| crystal | symmetry | system | theory | remark | result |
|---|---|---|---|---|---|
| zinc-blende ZnS | F-43m | Si on S's site, with the pure elements as reservoirs | HSE06 | not checked against measurements | formation energy at the VBM for charge state -1 6.96 eV; formation energy at the VBM for charge state -2 9.57 eV |
| rock salt lead(II) selenide | - | Li_{Pb}, optimal growth conditions for doping, Li at -2.13 eV and Pb at -1.33 eV on a chemical-potential scale where the pure elements are 0 | r2SCAN+rVV10 with HSE06 band edges + a hydrogenic model with r2SCAN's band mass | not checked against measurements | formation energy at the VBM for charge state 0 0.28 eV |
| hafnium orthosilicate | I41/amd | As_{O}, optimal growth conditions for doping, As at 0 eV and O at -4.47 eV on a chemical-potential scale where the pure elements are 0 | r2SCAN with HSE06 band edges | not converged with the cell's size; an unsure finite-size correction; not checked against measurements | formation energy at the VBM for charge state +7 -7.35 eV |
| orthorhombic PZO | - | Al_{Pb}, 4h lattice site, 8-fold coordinated by oxygen, mean distance 2.73 Å, best-case growth for forming this defect, aluminum chemical potential at -4.53 eV and lead at 0 eV with respect to their elemental values | r2SCAN with HSE06 band edges | not checked against measurements | formation energy at the VBM for charge state -1 6.71 eV |
| cadmium telluride | - | Y_{Cd}, optimal growth conditions for doping, Y at -2.67 eV and Cd at 0 eV on a chemical-potential scale where the pure elements are 0 | r2SCAN+rVV10 with HSE06 band edges | not checked against measurements | formation energy at the VBM for charge state +1 -0.01 eV; E_form (EF at midgap) 0.78 eV |
| ordered ZnSe0.25S0.75 | P-43m | Sb_{S}, chemically ordered alloy, growth conditions giving the lowest formation energy, Δμ(Sb) = -0.15 eV, Δμ(S) = -1.97 eV with respect to elemental Sb and S | r2SCAN with HSE06 band edges + a polaron self-interaction correction | not checked against measurements | formation energy at the VBM for charge state 0 1.45 eV |
| wurtzite cadmium sulphide | - | Sc_{Cd}, optimal growth conditions for doping, Sc at -3.26 eV and Cd at 0 eV on a chemical-potential scale where the pure elements are 0 | r2SCAN+rVV10 with HSE06 band edges | not checked against measurements | formation energy at the VBM for charge state +1 -0.97 eV; E_form (EF at midgap) 0.15 eV |
| alpha-molybdenum ditelluride | - | Pd_{Mo}, optimal growth conditions for doping, Pd at -0.45 eV and Mo at -0.32 eV on a chemical-potential scale where the pure elements are 0 | r2SCAN+rVV10 with HSE06 band edges | not checked against measurements | formation energy at the VBM for charge state +1 1.50 eV; formation energy at the VBM for charge state 0 2.02 eV; formation energy at the VBM for charge state -1 2.90 eV; E_form (EF at midgap) 2.02 eV |
| BiSbTe3 | P2/m | As_{i}, ordered phase of the alloy, optimal growth conditions for incorporation, As chemical potential 0 eV relative to its elemental reference | r2SCAN+rVV10 with HSE06 band edges | an unsure finite-size correction; a lower state may be missing; not checked against measurements | formation energy at the VBM for charge state +3 0.89 eV; formation energy at the VBM for charge state +2 1.40 eV; formation energy at the VBM for charge state +1 1.58 eV; formation energy at the VBM for charge state 0 1.90 eV; formation energy at the VBM for charge state -1 2.16 eV; formation energy at the VBM for charge state -3 3.97 eV |
| ordered Mg0.5Zn0.5Se | P-4m2 | N_{i}, ordered phase of the alloy, optimal growth conditions for incorporation, N chemical potential -1.03 eV relative to its elemental reference | r2SCAN+rVV10 with HSE06 band edges | a lower state may be missing; an unsure finite-size correction; not checked against measurements | formation energy at the VBM for charge state +3 4.05 eV; formation energy at the VBM for charge state -3 12.29 eV |
| trigonal yttrium oxyfluoride | - | Pt_{i}, under the most favourable growth conditions for the dopant, Δμ_Pt = 0 eV relative to the elemental phase | r2SCAN with HSE06 band edges | a lower state may be missing; not checked against measurements | formation energy at the VBM for charge state +2 -0.23 eV; formation energy at the VBM for charge state +1 3.01 eV; formation energy at the VBM for charge state 0 5.78 eV; E_form (EF at midgap) 5.78 eV |
| ordered AlSb0.75As0.25 | P-43m | Pd_{Al}, chemically ordered alloy, growth conditions giving the lowest formation energy, Δμ(Pd) = -1.36 eV, Δμ(Al) = -0.48 eV with respect to elemental Pd and Al | r2SCAN+rVV10 with HSE06 band edges | not checked against measurements | formation energy at the VBM for charge state +1 2.28 eV; formation energy at the VBM for charge state 0 2.62 eV; formation energy at the VBM for charge state -1 3.35 eV; formation energy at the VBM for charge state -2 4.75 eV; E_form (EF at midgap) 2.62 eV |
| rhombohedral perovskite LAO | - | Er_{Al}, Δμ_Er = 0 eV, Δμ_Al = 0 eV, relative to the elemental phases | r2SCAN with HSE06 band edges | the guest's 4f shell is frozen; not checked against measurements | formation energy at the VBM for charge state 0 1.77 eV; E_form (EF at midgap) 1.77 eV |
| ordered Hf0.5Zr0.5O2 | P-1 | Rh_{Zr}, chemically ordered alloy, growth conditions giving the lowest formation energy, Δμ(Rh) = -0.32 eV, Δμ(Zr) = -8.68 eV with respect to elemental Rh and Zr | r2SCAN with HSE06 band edges | an unsure finite-size correction; not checked against measurements | formation energy at the VBM for charge state -4 17.19 eV; formation energy at the VBM for charge state -5 22.21 eV |
| ordered Mg0.5Zn0.5O | Pmc21 | Sc_{Zn}, chemically ordered alloy, growth conditions giving the lowest formation energy, Δμ(Sc) = -4.73 eV, Δμ(Zn) = 0 eV with respect to elemental Sc and Zn | r2SCAN with HSE06 band edges | the host itself is unstable; the chemical potentials are unsure; not checked against measurements | formation energy at the VBM for charge state +1 -2.37 eV; E_form (EF at midgap) -0.44 eV |
| A-lanthana | - | Al_{La}, optimal growth conditions for doping, Al at -7.22 eV and La at -7.53 eV on a chemical-potential scale where the pure elements are 0 | r2SCAN with HSE06 band edges | not checked against measurements | formation energy at the VBM for charge state +2 -0.30 eV; formation energy at the VBM for charge state 0 1.63 eV; formation energy at the VBM for charge state -1 6.36 eV; formation energy at the VBM for charge state -2 11.93 eV; E_form (EF at midgap) 1.63 eV |